Within DFT (PBEsol), GaNO$_{4}$ [I-4, #82] is found to have a bulk modulus of 55 GPa.